Computed values

According to r2SCAN+rVV10, Cs₃AsS₄ (cesium tetrathioarsenate) (space group Pnma, no. 62) has a formation energy of -1.11 eV/atom. According to r2SCAN+rVV10, a chemically disordered alloy of AgIn₀.₇₅Ga₀.₂₅Se₂ (space group I4̄2d, no. 122) has a formation energy of -0.50 eV/atom. At the r2SCAN+rVV10 level, GeVSe₄ (space group P2/m, no. 10) shows a formation energy of -0.48 eV/atom. At the r2SCAN+rVV10 level, C14H14Cl2N4Pb (space group P2/c) shows a formation energy of -0.10 eV/atom. At the r2SCAN+U level, a chemically disordered alloy of CaMo₀.₅Fe₀.₅O₃ (space group Pnma, no. 62) shows a formation energy of -2.55 eV/atom. At the r2SCAN meta-GGA level, CoPd₂Se₂ (space group Ibam, no. 72) shows a formation energy of -0.25 eV/atom. According to r2SCAN meta-GGA, L12-ordered Cu₃Ag has a formation energy of 0.10 eV/atom. According to r2SCAN meta-GGA, TmAcWO₆ (space group P312, no. 149) has a formation energy of -3.27 eV/atom. According to r2SCAN meta-GGA, a chemically disordered alloy of La₀.₉Y₀.₁NbO₄ (space group C2/c, no. 15) has a formation energy of -3.42 eV/atom. According to r2SCAN meta-GGA, a chemically disordered alloy of Ga₀.₇₅B₀.₂₅N (space group P6₃mc, no. 186) has a formation energy of -0.63 eV/atom. According to r2SCAN+rVV10, a random alloy of MoSe1.267Te0.733 (space group P63/mmc) has a formation energy of -0.57 eV/atom. At the r2SCAN meta-GGA level, a chemically disordered alloy of Nb₁.₅Sb₀.₅O₅ (space group C2/c, no. 15) shows a formation energy of -2.53 eV/atom. At the r2SCAN meta-GGA level, a chemically disordered alloy of Ni₀.₇₃₃Ru₀.₂₆₇Al (space group Pm3̄m, no. 221) shows a formation energy of -0.70 eV/atom. At the r2SCAN meta-GGA level, LuNi₂O₄ (space group Fd3̄m, no. 227) shows a formation energy of -1.96 eV/atom. According to r2SCAN+rVV10, NdTe₃ (neodymium tritelluride) (space group Cmcm, no. 63) has a formation energy of -1.17 eV/atom. At the r2SCAN meta-GGA level, a random alloy of Ba2Ta7.5Nb7.5O32 (space group R-3) shows a formation energy of -2.96 eV/atom.